Formula & Space group & Functional & Result \\
\hline
In7As4Sb3 & R3m & PET-OMat-S+D3(BJ) (machine-learned potential) & elastic modulus C44 16.47 GPa; Poisson's ratio νH in the Hill approximation 0.319; estimated Vickers hardness (empirical correlation) 2.917 GPa; vL (polycrystal) 3.617 km s⁻¹; polycrystalline transverse sound velocity 1.863 km s⁻¹; Debye temperature ΘD from the average sound velocity 197.1 K \\
As1 Br4 Fr2 I1 & #107 & PET-MAD-S 1.6 (machine-learned potential) & elastic modulus C44 8.25 GPa; Poisson's ratio νH in the Hill approximation 0.312; vL (polycrystal) 2.002 km s⁻¹; polycrystalline transverse sound velocity 1.047 km s⁻¹; Debye temperature ΘD from the average sound velocity 100.6 K \\
Mo2 Ta1 & #123 & EAM (force field) & elastic modulus C44 103.8 GPa; Poisson's ratio νH in the Hill approximation 0.314; vL (polycrystal) 5.389 km s⁻¹; polycrystalline transverse sound velocity 2.807 km s⁻¹; Debye temperature ΘD from the average sound velocity 368.7 K \\
Al1 Fe1 Ge1 & #129 & PET-OMat-S (machine-learned potential) & elastic modulus C44 61.12 GPa; Poisson's ratio νH in the Hill approximation 0.262; vL (polycrystal) 6.129 km s⁻¹; polycrystalline transverse sound velocity 3.479 km s⁻¹; Debye temperature ΘD from the average sound velocity 473.3 K \\
F6 Pb1 Sr1 & #148 & SevenNet-l3i5 (machine-learned potential) & elastic modulus C44 6.16 GPa; Poisson's ratio νH in the Hill approximation 0.373; vL (polycrystal) 2.529 km s⁻¹; polycrystalline transverse sound velocity 1.136 km s⁻¹; Debye temperature ΘD from the average sound velocity 156.7 K \\
Cu3 La1 & #166 & PET-OMat-S (machine-learned potential) & elastic modulus C44 17.61 GPa; Poisson's ratio νH in the Hill approximation 0.363; vL (polycrystal) 3.771 km s⁻¹; polycrystalline transverse sound velocity 1.748 km s⁻¹; Debye temperature ΘD from the average sound velocity 220.4 K \\
CdZn4STe4 & I-4 & MACE-MPA-0 (machine-learned potential) & elastic modulus C44 27.89 GPa; Poisson's ratio νH in the Hill approximation 0.310; vL (polycrystal) 3.681 km s⁻¹; polycrystalline transverse sound velocity 1.933 km s⁻¹; Debye temperature ΘD from the average sound velocity 209.8 K \\
Au2 In1 Ni1 & #139 & PET-OMat-S (machine-learned potential) & elastic modulus C44 23.58 GPa; Poisson's ratio νH in the Hill approximation 0.443; vL (polycrystal) 3.222 km s⁻¹; polycrystalline transverse sound velocity 1.027 km s⁻¹; Debye temperature ΘD from the average sound velocity 135.7 K \\